Calculated properties

crystal, symmetry, case, theory, remark, result
Be2H3BO5, P1, "neutral H vacancy (site 1 of 3), 33-atom cell", PBE0-1/3, doubtful: the result may have an error that comes from the set-up or the analysis, maximum local spin moment 0.337 μ_B
orthorhombic CuO2Sr, -, "Zn replacing Cu, 1 in every 8 substituted", r²SCAN, -, DOS within ~0.4 eV of EF 0.207 states/eV per atom